First-principles data

formula, theory, remark, result
OH on Se's site in free-standing monolayer SnSe (puckered), HSE06, "a lower bound, as the guest's own compounds aren't counted; not checked against measurements", "formation energy when neutral (Sn-rich, with O from O2 gas and H from H2 gas) -1.33 eV; formation energy when neutral (Se-rich, with O from O2 gas and H from H2 gas) -0.55 eV"
Si on S's site in free-standing monolayer 1T-ZrS2, rev-vdW-DF2, depends on the cell's size; a carrier spreads over the cell; not checked against measurements, formation energy when neutral (from diamond-structure Si and α-S) 3.99 eV
an adatom of Pt on free-standing monolayer 1T-PtS2, HSE06, a hybrid suits the metal reservoir poorly; not checked against measurements, formation energy when neutral (from fcc Pt) 2.27 eV; formation energy when neutral (Pt-rich) 2.27 eV; formation energy when neutral (S-rich) 3.70 eV
OH on S's site in free-standing monolayer MoSSe (Janus 2H), r2SCAN+rVV10, not checked against measurements, "formation energy when neutral (from O2 gas, H2 gas and α-S) -0.40 eV"
"Co substitution at Mo paired with a neighbouring H adatom, free-standing 2D 2H-MoS₂", HSE06, a hybrid suits the metal reservoir poorly; not checked against measurements, "formation energy when neutral (from hcp Co, H2 gas and bcc Mo) 4.04 eV"
a vacancy of B beside O on N's site in free-standing monolayer h-BN, HSE06, "a lower bound, as the guest's own compounds aren't counted; not checked against measurements", "formation energy when neutral (B-rich, with O from O2 gas) 2.97 eV; formation energy when neutral (N-rich, with O from O2 gas) 2.97 eV"
As_W defect in a free-standing 2H-WSe₂ monolayer, HSE06, "a lower bound, as the guest's own compounds aren't counted; not checked against measurements", "formation energy when neutral (W-rich, with As from solid As) 4.81 eV; formation energy when neutral (Se-rich, with As from solid As) 2.87 eV"
adatom of Ni on the S face of free-standing Janus 2H-WSSe monolayer, HSE06, a hybrid suits the metal reservoir poorly; not checked against measurements, formation energy when neutral (from fcc Ni) 1.64 eV
S on As's site in free-standing monolayer arsenene (buckled honeycomb), rev-vdW-DF2, not checked against measurements, formation energy when neutral (from α-S and solid As) 0.61 eV; formation energy when neutral (with As from the monolayer itself and the rest from the elements) 0.73 eV
substitutional CO on the S site in freestanding single-layer 1T-SnS₂, rev-vdW-DF2, "a lower bound, as the guest's own compounds aren't counted; not checked against measurements", "formation energy when neutral (Sn-rich, with C from graphite and O from O2 gas) -0.10 eV; formation energy when neutral (S-rich, with C from graphite and O from O2 gas) 0.45 eV"
Nb substituting for Pd in freestanding pentagonal-structured monolayer PdSe₂, rev-vdW-DF2, not checked against measurements, formation energy when neutral (from bcc Nb and fcc Pd) 0.48 eV
substitutional Co on the Hf site in freestanding 1T-HfSe₂ monolayer, HSE06, depends on the cell's size; a hybrid suits the metal reservoir poorly; not checked against measurements, formation energy when neutral (from hcp Co and hcp Hf) 4.80 eV
"Mn substitution at Mo paired with a neighbouring H adatom, free-standing 2D 2H-MoSe₂", HSE06, "the same atoms are lower as another defect; a hybrid suits the metal reservoir poorly; a lower bound, as the guest's own compounds aren't counted; not checked against measurements", "formation energy when neutral (Mo-rich, with Mn from α-Mn and H from H2 gas) 2.56 eV; formation energy when neutral (Se-rich, with Mn from α-Mn and H from H2 gas) 0.25 eV"
substitutional Zr on the Pt site in freestanding 1T-PtSe₂ monolayer, rev-vdW-DF2, not checked against measurements, formation energy when neutral (from hcp Zr and fcc Pt) -2.49 eV
freestanding 2H-phase WS₂ monolayer with one W atom replaced by Ta under 4% in-plane biaxial tension, r2SCAN+rVV10, "a lower bound, as the guest's own compounds aren't counted; not checked against measurements", "formation energy when neutral (W-rich, with Ta from bcc Ta) -1.24 eV; formation energy when neutral (S-rich, with Ta from bcc Ta) -3.64 eV"
"W substitution at Mo paired with a neighbouring H adatom, free-standing 2D 2H-MoTe₂", HSE06, the same atoms are lower as another defect; not checked against measurements, "formation energy when neutral (from bcc W, H2 gas and bcc Mo) 2.21 eV"